Calculated properties

Task: estimate the r²SCAN+SOC result for a neutral Ti vacancy (V$_{Ti}$) (site 3 of 5) in ZrTi$_7$C$_4$ (zirconium titanium carbide) (space group Pm, monoclinic) (36-atom cell).
Answer: density of states within about 0.4 eV of the Fermi level 0.611 states/eV per atom

Q: What does HSE06 give for a neutral Sc-on-Zn antisite (site 4 of 4) in Mg3ScZn8 (space group P3m1) (36-atom cell)?
A: The density of states within about 0.4 eV of the Fermi level is 0.305 states/eV per atom.

Q: What does r²SCAN give for a Ge-for-Si substitution (Ge$_{Si}$) in ScPdSi (scandium palladium silicide) (space group Pnma, orthorhombic) (1 in 8)?
A: The density of states within about 0.4 eV of the Fermi level is 0.515 states/eV per atom.

Q: What does r²SCAN give for Zn$_3$GeSb$_4$ (space group I$\bar{4}$2m, tetragonal)?
A: The density of states within about 0.4 eV of the Fermi level is 0.455 states/eV per atom.

Task: estimate the PBEsol result for neutral Y on the Pd site (Y$_{Pd}$) (11-fold site) in intermetallic LaYPd$_4$Al$_2$ (space group P$\bar{6}$m2, hexagonal) (32-atom cell).
Answer: density of states within about 0.4 eV of the Fermi level 0.580 states/eV per atom

Q: What does AM05 give for a vanadium-for-Ir substitution in B2 AlIr (1 in 16)?
A: The density of states within about 0.4 eV of the Fermi level is 0.275 states/eV per atom, the spin polarisation near the Fermi level is -18.36 %, the net spin moment of the cell is 2.964 μB and the largest spin moment on one atom is 2.101 μB.

Q: What does rev-vdW-DF2 give for a neutral H interstitial in NbWMo14 (space group P4/mmm) (32-atom cell)?
A: The density of states within about 0.4 eV of the Fermi level is 0.626 states/eV per atom.

Task: estimate the PBEsol result for a neutral La vacancy (V$_{La}$) in intermetallic La$_2$Cu$_3$ZnAl$_4$ (space group P$\bar{4}$m2, tetragonal) (30-atom cell).
Answer: density of states within about 0.4 eV of the Fermi level 0.556 states/eV per atom

Q: What does TASK give for neutral Si on the Co site (Si$_{Co}$) (12-fold site) in Co$_6$ZrSi$_4$ (cobalt zirconium silicide) (space group P$\bar{6}$m2, hexagonal) (33-atom cell)?
A: The density of states within about 0.4 eV of the Fermi level is 0.554 states/eV per atom.

Q: What does LDA give for intermetallic MnAu$_5$Zn$_2$ (space group Pbam, orthorhombic)?
A: The density of states within about 0.4 eV of the Fermi level is 0.422 states/eV per atom, the spin polarisation near the Fermi level is -25.24 % and the largest spin moment on one atom is 3.853 μB.

Task: estimate the PBEsol result for a Hf-for-vanadium substitution (Hf$_{V}$) in Cs$_2$KVCl$_6$ (cesium potassium vanadium chloride) (space group Fm$\bar{3}$m, cubic) (1 in 4) (remark: doubtful: the average over energy may be far from the value at the Fermi level itself, and can even change the other way).
Answer: density of states within about 0.4 eV of the Fermi level 0.310 states/eV per atom

Q: What does PBEsol give for neutral Zr on the Ti site (Zr$_{Ti}$) (site 2 of 2) in HfZrTiN$_3$ (hafnium zirconium titanium nitride) (space group P2/m, monoclinic) (24-atom cell)?
A: The density of states within about 0.4 eV of the Fermi level is 0.331 states/eV per atom.

Task: estimate the AM05 result for Au substituting for Rh in Mg4RhCu3 (space group P4/mmm) (1 in 4).
Answer: density of states within about 0.4 eV of the Fermi level 0.361 states/eV per atom

Task: estimate the r²SCAN+rVV10 result for an I-for-S substitution (I$_{S}$) (next to 1 Mn and 2 Ti) in TiMnS$_4$ (titanium manganese sulfide) (space group P2/m, monoclinic) (1 in 24).
Answer: density of states within about 0.4 eV of the Fermi level 0.251 states/eV per atom, spin polarisation near the Fermi level 51.76 %, net spin moment of the cell 19 μB and largest spin moment on one atom 3.306 μB

Q: What does r²SCAN give for neutral Rh on the Pt site (Rh$_{Pt}$) in ScRh$_2$PtB (scandium rhodium platinum boride) (space group P4/mmm, tetragonal) (30-atom cell)?
A: The density of states within about 0.4 eV of the Fermi level is 0.345 states/eV per atom.

Q: What does HSE06 give for intermetallic PtCuZn$_3$Sn$_2$ (space group P6$_3$/mmc, hexagonal)?
A: The density of states within about 0.4 eV of the Fermi level is 0.215 states/eV per atom.

Q: What does r²SCAN+SOC give for a neutral La vacancy (V$_{La}$) in La$_2$Ni$_4$P$_3$ (lanthanum nickel phosphide) (space group I$\bar{4}$m2, tetragonal) (36-atom cell)?
A: The density of states within about 0.4 eV of the Fermi level is 0.518 states/eV per atom.

Task: estimate the r²SCAN result for La$_2$CuZnSi$_2$ (lanthanum copper zinc silicide) (space group P$\bar{6}$m2, hexagonal).
Answer: density of states within about 0.4 eV of the Fermi level 0.608 states/eV per atom

Q: What does HISS give for PdIn (space group Pm-3m)?
A: The density of states within about 0.4 eV of the Fermi level is 0.245 states/eV per atom.

Q: What does HSE06 give for a La-for-vanadium substitution (La$_{V}$) in AlB2-type VB$_2$ (1 in 8)?
A: The density of states within about 0.4 eV of the Fermi level is 0.317 states/eV per atom.

Q: What does SCAN+rVV10 give for a Nb-for-Ti substitution (Nb$_{Ti}$) (site 2 of 2) in Ta$_5$Ti$_3$C$_8$ (tantalum titanium carbide) (space group C222, orthorhombic) (1 in 6)?
A: The density of states within about 0.4 eV of the Fermi level is 0.293 states/eV per atom.

Task: estimate the r²SCAN+D3(BJ) result for a Ta-for-Mo substitution (Ta$_{Mo}$) (next to 6 S) in ReMo$_3$S$_6$Se$_2$ (space group Imm2, orthorhombic) (1 in 6).
Answer: density of states within about 0.4 eV of the Fermi level 0.147 states/eV per atom

Task: estimate the HSE06 result for Nb6CN5 (space group P-6m2).
Answer: density of states within about 0.4 eV of the Fermi level 0.230 states/eV per atom

Q: What does HSE06 give for intermetallic NiAuAgIn$_2$ (space group P3m1, trigonal)?
A: The density of states within about 0.4 eV of the Fermi level is 0.383 states/eV per atom.